Simulation summary

Crystal & Symmetry & Theory & Calculated smallest direct gap [eV] \\
\hline
Ca6STeSe4 & C2/m & HSE06 & 3.478 \\